Calculated properties

| crystal | space group | case | functional | remark | result |
|---|---|---|---|---|---|
| gallium(III) nitride | No. 186 | O_N at the (11-20) prismatic stacking fault, with a shift of 1/2[1-101], charge +1 | r2SCAN | - | Bader charge of O at the site nearest the fault plane -1.35 e; nearest-neighbour distance of O at the site closest to the fault plane 1.952 Å; Bader charge of O far from the fault -1.35 e; nearest-neighbor distance of O far from the fault 2.029 Å |
| gaseous AsH(NMe2) | - | name: (dimethylamido)hydridoarsenic | PBE0-D3(BJ)//ωB97X-D3(BJ) | not checked against measurements | vertical IE 6.97 eV; adiabatic ionisation potential (AIP) 6.83 eV; vertical EA 0.32 eV; adiabatic electron affinity Eea 0.83 eV; first VDE of the corresponding monoanion 1.14 eV |
| the gas-phase reaction Ru(chd)(CO)2 + Si(OOH)(OSiH3)3 → RuH(OOSi(OSiH3)3)(chd)(CO)2 | - | second reactant: a molecular model of a hydroperoxide; surface modeled: silica; chd: 1,3-cyclohexadiene | r²SCAN-D4//ωB97X-D3(BJ) | not checked against measurements | 298 K activation enthalpy for the singlet channel measured from the separated-reactant asymptote 31.9 kJ/mol |
| IGZO | No. 10 | H interstitial defect paired with an O self-interstitial, Ga and Zn ordered in rows, charge 0, spin 1/2, about C1 symmetry, nucleus: Ga with 5 O at 1.84 to 2.17 Å, 3.58 Å from the atom with the most spin | HSE06 | this charge is never the stable one; the isotropic part lacks core polarization | Fermi contact term for ⁶⁹Ga -19.4 MHz; b(⁶⁹Ga) (axial hf term, A∥ = a + 2b) 2.14 MHz |
| dissociation of adsorbed CH3F into adsorbed CH3 and F on the Co/Si-terminated CoSi(100) surface | - | - | RPBE//rev-vdW-DF2 | - | Ea from the adsorbed reactant 1.10 eV; transition-state energy relative to the gas-phase reactant 1.16 eV |
| CNC(CH3)NCO adsorbed on the Ir(111) surface | - | - | optB88-vdW//rev-vdW-DF2 | the same calculation in rev-vdW-DF2 missed its lab check | ΔE_form (ref. CH4(g), NH3(g), H2O(g), H2(g)) 4.79 eV |
| fluorosilicate glass (SiOF) with 7 atomic percent fluorine (model composition Si36F8O68) | - | one N2 molecule, at one cell's bottleneck, in a ring of 8 Si and 8 O atoms, centred 2.42 Å from the nearest atom of the undisturbed glass, closest contact N to O 2.73 Å | transition-state theory on r²SCAN+rVV10 | not checked against measurements; the glass is a bond-switching model; uncertain by an order of magnitude or more; a real film may be far more permeable | log₁₀[P/(mol m⁻¹ s⁻¹ Pa⁻¹)] (that cell, dilute gas, 25 °C) -20.4; log₁₀[P/(mol m⁻¹ s⁻¹ Pa⁻¹)] (that cell, dilute gas, 200 °C) -18.3; log₁₀[P/(mol m⁻¹ s⁻¹ Pa⁻¹)] (that cell, dilute gas, 400 °C) -17.2; log₁₀[P/(mol m⁻¹ s⁻¹ Pa⁻¹)] (that cell, dilute gas, 900 °C) -15.9 |
| acid hydrolysis of the Mo–O bond in the MoO3 cluster model MoO2(OH)-OMoO2OH by aqueous H3O⁺ | - | 3 further explicit waters, etchant at 1 mol/L, hydrolysis | ωB97M-V/C-PCM//B3LYP-D4 | this method missed its lab check; probably too high, as the hydronium must stay beside the bond; includes the metal's uptake of water; the metal may hold too few waters; forms with a further bridge, which can be much lower, were left out | ΔG of the reactant complex vs. separated reactants (25 °C) 42.3 kJ/mol; relative free energy of the product complex (PC) at 25 °C, with the sum of the isolated reactants set to zero 68.4 kJ/mol |
| α-quartz GeO2 | P3121 | Si on Ge's site, charge 0, atom: O with 1 Si at 1.63 Å and 1 Ge at 1.74 Å, 1.6 Å from the defect | r²SCAN ΔSCF | such values missed their lab check | O 1s core-level shift relative to the perfect crystal 0.14 eV; initial-state O 1s binding-energy shift with respect to the pristine crystal -0.25 eV; screening contribution to the O 1s binding-energy shift with respect to the pristine crystal 0.39 eV |
| reaction CH2CN* + O* → CHCN* + OH* on the W(110) surface | - | - | harmonic transition-state theory on rev-vdW-DF2 | this method missed its lab check on barriers | log10 k_fwd (s⁻¹ per site, unit coverages) at 200 °C -4.0; log10 k_fwd (s⁻¹ per site, unit coverages) at 300 °C -1.1; log10 k_fwd (s⁻¹ per site, unit coverages) at 400 °C 1.0; log10 kb (s⁻¹ per site, unit coverages) at 300 °C 7.7 |
| bare Ru(0001) surface | - | reaction Ru(tmm)(CO)3 → C7H5O3Ru* + H* (by C-H scission; Ru(tmm)(CO)3 = tricarbonyl(trimethylenemethane)ruthenium) at a full inhibitor layer of butylphosphonic acid (bound by BuPO3H2 → PC4H10O3* + ½ H2; 5.7 per nm²), 1.57 nm² cell, gas at 10 Pa | transition-state theory on optB88-vdW//r²SCAN+rVV10 | not checked against measurements; a surface atom is drawn up, over an unknown barrier; from a constrained structure, not a true saddle; its electronic state is in doubt; the reference layer relaxed to a lower form; with estimated vibrations | log10 of the forward rate constant from the adsorbed state (s⁻¹) at 250 °C -64.6 |
| excess oxygen atom in a-Ru37Ta37N26 | - | mean over cells, without zero-point energy | RPBE on rescaled r²SCAN geometries | not checked against measurements; a learned potential made the glass | solution energy E_sol at the lowest-energy site (per atom, referenced to triplet O2 gas) -2.73 eV |